{"compound": "sphalerite-type Al0.67Sc0.33N with 8.33% Ca occupancy of the cation sites and 8.33% O occupancy of the anion sites", "system": "zero stress, one Al28Sc16Ca4N44O4 special quasirandom structure (SQS)", "method": "r2SCAN+rVV10", "mean Bader charge of Al [e]": 2.48, "mean Bader charge of Sc [e]": 1.87, "mean Bader charge of Ca [e]": 1.45, "mean Bader charge of N [e]": -2.25, "mean Bader charge of O [e]": -1.59}
{"compound": "wurtzite AlN with 16.7% Y on the cation sublattice", "system": "(0001) film, εxx = εyy = -2%, single SQS cell (Al40Y8N48)", "method": "r2SCAN+rVV10", "mean Bader charge of Al [e]": 2.49, "mean Bader charge of Y [e]": 1.96, "mean Bader charge of N [e]": -2.40}
{"compound": "zinc blende AlN co-doped with 16.7% Sr and 16.7% Sn on the cation sites", "system": "zero stress, one Al32Sr8Sn8N48 special quasirandom structure (SQS)", "method": "r2SCAN+rVV10", "mean Bader charge of Al [e]": 2.48, "mean Bader charge of Sn [e]": 1.94, "mean Bader charge of Sr [e]": 1.42, "mean Bader charge of N [e]": -2.21}
{"compound": "wurtzite AlN with 16.7% B on the cation sublattice", "system": "(0001) film, εxx = εyy = -2%, single SQS cell (Al40B8N48)", "method": "r2SCAN+rVV10", "mean Bader charge of Al [e]": 2.50, "mean Bader charge of B [e]": 2.21, "mean Bader charge of N [e]": -2.45}
{"compound": "wurtzite AlN with La on 33.3% of the cation sites", "system": "(0001) film at +2% biaxial strain, one quasi-random Al32La16N48 cell", "method": "r2SCAN+rVV10", "mean Bader charge of Al [e]": 2.46, "mean Bader charge of La [e]": 1.80, "mean Bader charge of N [e]": -2.25}
{"compound": "layered hexagonal AlN alloyed with Zn and Zr (16.7% and 16.7% of the cation sublattice, respectively), flat layers imposed", "system": "zero stress, one Al32Zn8Zr8N48 special quasirandom structure (SQS)", "method": "r2SCAN+rVV10", "mean Bader charge of Al [e]": 2.51, "mean Bader charge of Zn [e]": 1.13, "mean Bader charge of Zr [e]": 2.31, "mean Bader charge of N [e]": -2.25}
{"compound": "wurtzite Al0.67Sc0.33N with 16.7% Y on the cation sublattice", "system": "(0001) film, εxx = εyy = -3%, single SQS cell (Al24Sc16Y8N48)", "method": "r2SCAN+rVV10", "mean Bader charge of Al [e]": 2.49, "mean Bader charge of Sc [e]": 1.87, "mean Bader charge of Y [e]": 1.95, "mean Bader charge of N [e]": -2.19}
{"compound": "layered hexagonal AlN alloyed with Li and Ti (4.17% and 8.33% of the cation sublattice, respectively), flat layers imposed", "system": "zero stress, one Al42Ti4Li2N48 special quasirandom structure (SQS)", "method": "r2SCAN+rVV10", "mean Bader charge of Al [e]": 2.53, "mean Bader charge of Ti [e]": 2.06, "mean Bader charge of Li [e]": 0.88, "mean Bader charge of N [e]": -2.42}
{"compound": "wurtzite Al0.75Sc0.25N with 16.7% La on the cation sublattice", "system": "(0001) film, εxx = εyy = +1%, single SQS cell (Al28Sc12La8N48)", "method": "r2SCAN+rVV10", "mean Bader charge of Al [e]": 2.48, "mean Bader charge of La [e]": 1.80, "mean Bader charge of Sc [e]": 1.88, "mean Bader charge of N [e]": -2.22}
{"compound": "t-HfO2:Al (P42/nmc) with 6.25% Al on the cation sublattice and 1.56% charge-compensating V_O on the O sublattice", "system": "in-plane cell vectors of the polar phase's (001) plane scaled by +3% biaxial strain, own orientation of lowest energy, one special quasi-random Hf30Al2O63 cell", "method": "r2SCAN+rVV10", "remark": "the tetragonal cell is distorted, and is tetragonal only on average", "mean Bader charge of Al [e]": 2.58, "mean Bader charge of Hf [e]": 2.73, "mean Bader charge of O [e]": -1.38}
{"compound": "magnesium- and tantalum-codoped wurtzite AlN, with 33.3% and 16.7% of cation sites occupied, respectively", "system": "zero stress, one Al24Mg16Ta8N48 special quasirandom structure (SQS)", "method": "r2SCAN+rVV10", "mean Bader charge of Al [e]": 2.49, "mean Bader charge of Ta [e]": 2.50, "mean Bader charge of Mg [e]": 1.70, "mean Bader charge of N [e]": -2.23}
{"compound": "zinc blende Al0.67Sc0.33N with Gd on 16.7% of the cation sites", "system": "stress-free, one quasi-random Al24Sc16Gd8N48 cell", "method": "r2SCAN+rVV10", "mean Bader charge of Al [e]": 2.47, "mean Bader charge of Sc [e]": 1.86, "mean Bader charge of Gd [e]": 1.83, "mean Bader charge of N [e]": -2.16}
{"compound": "zinc blende Al0.67Sc0.33N with Mg on 8.33% of the cation sites and O on 8.33% of the anion sites", "system": "stress-free, one quasi-random Al28Sc16Mg4N44O4 cell", "method": "r2SCAN+rVV10", "mean Bader charge of Al [e]": 2.48, "mean Bader charge of Sc [e]": 1.87, "mean Bader charge of Mg [e]": 1.70, "mean Bader charge of N [e]": -2.27, "mean Bader charge of O [e]": -1.63}
{"compound": "Al,W-codoped polar orthorhombic Hf0.5Zr0.5O2 (Pca2₁) with 6.25% Al and 3.12% W on the cation sites", "system": "zero stress, one Zr15Hf14Al2WO64 special quasirandom structure (SQS)", "method": "r2SCAN+rVV10", "mean Bader charge of Al [e]": 2.60, "mean Bader charge of Hf [e]": 2.73, "mean Bader charge of Zr [e]": 2.69, "mean Bader charge of W [e]": 3.14, "mean Bader charge of O [e]": -1.36}
{"compound": "La-doped layered hexagonal Al0.67Sc0.33N (16.7% of cation sites, layers held flat)", "system": "zero stress, one Al24Sc16La8N48 special quasirandom structure (SQS)", "method": "r2SCAN+rVV10", "mean Bader charge of Al [e]": 2.48, "mean Bader charge of Sc [e]": 1.89, "mean Bader charge of La [e]": 1.79, "mean Bader charge of N [e]": -2.17}
{"compound": "wurtzite AlN with La on 16.7% of the cation sites", "system": "(0001) film at +1% biaxial strain, one quasi-random Al40La8N48 cell", "method": "r2SCAN+rVV10", "mean Bader charge of Al [e]": 2.48, "mean Bader charge of La [e]": 1.82, "mean Bader charge of N [e]": -2.37}